DFT results

LiPbNO [R3m, #160] by r2SCAN -> cell volume per atom 15 Å³/atom
K2Mg2Si2O7 [P-31m, #162] by r2SCAN -> cell volume per atom 11 Å³/atom